{"compound": "Al1 Ba2 In1", "space_group": "Imm2", "method": "DFT-r2SCAN", "elastic stiffness C44 [GPa]": 18.8, "elastic stiffness C55 [GPa]": 20.0, "elastic stiffness C66 [GPa]": 11.8}
{"compound": "Ba1 Cu1 Se2 Sm1 Te1", "space_group": "Cmcm", "method": "r²SCAN+rVV10", "NN Cu–Se separation [Å]": 2.47, "NN Cu–Te separation [Å]": 2.65, "NN Sm–Se separation [Å]": 2.93, "NN Ba–Se separation [Å]": 3.28}
{"compound": "B6 Cr1 O18 Sr6 Y1", "space_group": "R-3", "method": "r²SCAN+U", "bulk elastic modulus [GPa]": 91}
{"compound": "N1 Ti1", "space_group": "R3m", "method": "DFT-r2SCAN", "intraband plasma frequency [eV]": 1.81, "rms electron group velocity at E_F [×10⁵ m/s]": 2.59, "ρ_0 × λ [×10⁻¹⁶ Ω m²]": 41.2, "lowest plasma frequency ω_p [eV]": 1.60, "largest principal value of ω_p [eV]": 1.90, "product of resistivity and electron mean free path along the most favourable axis [×10⁻¹⁶ Ω m²]": 36.6, "observed": "N1 Ti1 (Fm-3m): plasma energy 7 eV"}
{"compound": "O5 Pb3 S1", "space_group": "Cmc2_1", "method": "r²SCAN+rVV10 shifted to the HSE06 gap", "refractive index at 589 nm for light polarized along a": 2.32, "refractive index along the b axis at 589 nm": 2.30, "real part of the refractive index for E ∥ c at 589 nm": 2.29}
{"compound": "Ba2 Mg1 Pu1 S5", "space_group": "Cmc2_1", "method": "DFT-HSE06", "calculated electronic band gap [eV]": 1.61}
{"compound": "TiGeSb", "space_group": "P4/nmm", "method": "DFT-r2SCAN", "imaginary part of the dielectric constant due to interband transitions at 0.5 eV": 18, "imaginary part of the dielectric constant due to interband transitions at 0.75 eV": 18, "imaginary part of the dielectric constant due to interband transitions at 1 eV": 16, "imaginary part of the dielectric constant due to interband transitions at 1.25 eV": 15, "imaginary part of the dielectric constant due to interband transitions at 1.5 eV": 16, "imaginary part of the dielectric constant due to interband transitions at 2 eV": 25}
{"compound": "Rh2 Ta3 V3", "space_group": "R32", "method": "DFT-r2SCAN", "calculated electronic band gap [eV]": 0.00}
{"compound": "Al1 Au1 Pd4", "space_group": "Cmmm", "method": "DFT-r2SCAN", "average QTAIM charge of Pd [e]": -0.32, "average QTAIM charge of Au [e]": -0.54, "average QTAIM charge of Al [e]": 1.82}
{"compound": "Ag1 Au6 Cu5", "space_group": "Immm", "method": "DFT-r2SCAN", "color coordinate L*": 83, "CIELAB a* (+ red, − green)": 2, "CIE 1976 b* coordinate": 13, "CIELAB chroma C*": 13}
{"compound": "As3 La1 Si1", "space_group": "Pna2_1", "method": "DFT-r2SCAN", "elastic shear modulus [GPa]": 37.2, "Young's modulus [GPa]": 91.7, "Poisson's ratio σ": 0.23, "density ρ [g/cc]": 5.34, "bulk modulus −V(∂P/∂V) [GPa]": 56.7, "universal elastic anisotropy (A_U)": 0.28}
{"compound": "Ru3 V5", "space_group": "Cmmm", "method": "DFT-r2SCAN", "imaginary part of the dielectric constant due to interband transitions at 0.5 eV": 85, "imaginary part of the dielectric constant due to interband transitions at 0.75 eV": 64, "imaginary part of the dielectric constant due to interband transitions at 1 eV": 52, "imaginary part of the dielectric constant due to interband transitions at 1.25 eV": 56, "imaginary part of the dielectric constant due to interband transitions at 1.5 eV": 45, "imaginary part of the dielectric constant due to interband transitions at 2 eV": 33}
{"compound": "Nb5 Zr1", "space_group": "Cmmm", "method": "DFT-r2SCAN", "average QTAIM charge of Zr [e]": 0.84, "average QTAIM charge of Nb [e]": -0.17}
{"compound": "Fe1 O6 Pa1 Ra2", "space_group": "Fm-3m", "method": "r²SCAN+U", "E_form [eV/atom]": -3.10}
{"compound": "C19H15NO5", "space_group": "P-1", "method": "r²SCAN+rVV10", "E_form [eV/atom]": -0.22}
{"compound": "F6 Ir1 Na1 Tl2", "space_group": "Fm-3m", "method": "DFT-r2SCAN", "average QTAIM charge of Na [e]": 0.91, "average QTAIM charge of Tl [e]": 0.89, "average QTAIM charge of Ir [e]": 1.70, "average QTAIM charge of F [e]": -0.73}
{"compound": "C14H10N2O4PtS4", "space_group": "P-1", "method": "r²SCAN+rVV10", "n(N 2p) per atom summed over filled states": 3.0, "barycentre of the filled part of the N 2p band referenced to the valence band edge E_v [eV]": -7.23, "n(H 1s) per atom summed over filled states": 0.6, "barycentre of the filled part of the H 1s band referenced to the valence band edge E_v [eV]": -7.30, "n(Pt 5d) per atom summed over filled states": 8.7, "barycentre of the filled part of the Pt 5d band referenced to the valence band edge E_v [eV]": -2.22}
{"compound": "Al2 Ca1 Pt2", "space_group": "P4/nmm", "method": "DFT-r2SCAN", "ε′(633 nm)": -14, "ε_2 at 633 nm": 15}
{"compound": "KCaFeCl5", "space_group": "C2/c", "method": "DFT-HSE06", "calculated smallest direct band-gap energy E_g,dir [eV]": 3.76}
{"compound": "In4 Ir1 Sr1", "space_group": "Cmcm", "method": "DFT-r2SCAN", "imaginary part of the dielectric constant due to interband transitions at 3 eV": 11, "imaginary part of the dielectric constant due to interband transitions at 5 eV": 5.4}
{"compound": "K2MgPuSe4", "space_group": "P2/m", "method": "r²SCAN+rVV10", "main component V_zz of the EFG tensor at Mg [×10²¹ V/m²]": 0.166, "EFG asymmetry parameter η at the Mg site": 0.81, "magnitude of e²qQ/h at the Mg site [MHz]": 0.798, "max. NQR freq. (Mg) [MHz]": 0.218}
{"compound": "CH5N3", "space_group": "P2_12_12_1", "method": "r²SCAN+rVV10", "calculated smallest direct band-gap energy E_g,dir [eV]": 4.93}
{"compound": "Ba2ZnZrTe5", "space_group": "Cmc21", "method": "DFT-HSE06", "calculated smallest direct band-gap energy E_g,dir [eV]": 0.73, "calculated E_g^SOC [eV]": 0.42, "calculated smallest direct gap including spin–orbit coupling (SOC) [eV]": 0.46}
{"compound": "KCrVBr6", "space_group": "P-31c", "method": "r²SCAN+U+rVV10", "calculated smallest direct band-gap energy E_g,dir [eV]": 0.94}
{"compound": "BaNiSb", "space_group": "P213", "method": "r²SCAN+rVV10", "optical reflectivity R at 450 nm [%]": 34, "optical reflectivity R at 550 nm [%]": 42, "optical reflectivity R at 633 nm [%]": 45, "optical reflectivity R at 650 nm [%]": 47}
{"compound": "Al1 Po1 Si1", "space_group": "R-3m", "method": "r²SCAN+rVV10", "electron effective mass m* [m_0]": 0.52}
{"compound": "Yb2CuGe4O12", "space_group": "P-1", "method": "DFT-r2SCAN", "density ρ [g/cc]": 6.04}
{"compound": "Ag1 Ca3 S8 Y3", "space_group": "R-3m", "method": "DFT-r2SCAN", "basal-plane hole effective mass [m_0]": 0.93, "hole mass parallel to the c-axis [m_0]": 1.4}
{"compound": "Pt1 S2 Te1 Y4", "space_group": "P2/m", "method": "DFT-r2SCAN", "wavelength at the reflectance minimum [nm]": 540, "reflectance at the dip [%]": 25}
{"compound": "H3 Na1 O6 Se2", "space_group": "P2_1/c", "method": "DFT-r2SCAN", "elastic stiffness C11 [GPa]": 29.1, "elastic stiffness C12 [GPa]": 21.0, "elastic stiffness C13 [GPa]": 18.5, "elastic stiffness C22 [GPa]": 31.2, "elastic stiffness C23 [GPa]": 7.7, "elastic stiffness C33 [GPa]": 38.2}
{"compound": "CsFe4HC13O13", "space_group": "Cc", "method": "r²SCAN+rVV10", "magnitude of e²qQ/h at the H site [MHz]": 0.049, "max. NQR freq. (H) [MHz]": 0.045}
{"compound": "TbHoN2", "space_group": "R-3m", "method": "DFT-HSE06", "remark": "4f levels left out", "calculated electronic band gap [eV]": 0.84}